Computed values

Migration of the Br interstitial in TiAl₃ (space group I4/mmm, tetragonal) (in its equilibrium configuration Br kicks out a host Al and occupies its site, at the rate-limiting transition state for 3D diffusion, Br coordinated by 4 Al and 2 Ti, host Al displaced off-lattice) was studied in r2SCAN, where its closest Br-Al contact equals 2.29 Å, its closest Br-Ti contact equals 2.53 Å, its distance from Br to the nearest ideal Al lattice site (vacant) equals 1.35 Å and its site-to-site distance d for the Br jump equals 2.15 Å.